Simulation summary

| Formula | Method | Remark | Activation barrier from the separately adsorbed reactants [eV] |
|---|---|---|---|
| Ru(CH3CH(CH2)CH3)F4* + H* → RuF4* + CH3CH(CH3)CH3* on the Al/Ru-terminated RuAl(110) surface | r²SCAN+rVV10//rev-vdW-DF2 | the same calculation in rev-vdW-DF2 missed its lab check; a much lower path may exist; the slab's lower magnetic state isn't used | 1.52 |
| surface reaction HfF4* + H* ⟶ HfF3* + HF* on the Hf/N-terminated HfN(100) slab | RPBE//rev-vdW-DF2 | a lower path, on which other bonds change too, may exist; freeing the products takes more than this barrier; a lower minimum lies just before the saddle; only an estimate, as no saddle converged; a reactant or product has no intact minimum | 2.60 |
| conversion of CH* + O* to OH* + C* on the Ir(100) slab | RPBE//rev-vdW-DF2 | - | 1.51 |
| the reaction Rh(CH2CHCHCH2)(Cp)* + O* → Rh(Cp)* + CH2CHCH(CH2)O* on Rh(100) | r²SCAN+rVV10//rev-vdW-DF2 | the same calculation in rev-vdW-DF2 missed its lab check; an adsorbate's ring lies on the surface, and has nearly left its metal; the saddle is only one stage's, and another may be higher; a lower path, on which other bonds change too, may exist; DFT didn't follow the whole path | 2.70 |